Crystal, Case, Theory, Remark, Reacting Mo-Cl distance at the transition state [Å], Reacting Mo-W distance at the transition state [Å], Reacting Cl-W distance at the transition state [Å]
"W (110), bare", "reaction MoCl5 → MoCl4* + Cl* at a full inhibitor layer of pentanenitrile (bound by BuCN → C5H8N* + ½ H2; 2.7 per nm²), 1.48 nm² of surface per supercell", r²SCAN+rVV10, "an unconfirmed saddle; the inhibitors move aside, over an unknown barrier", 3.10, 2.97, 2.58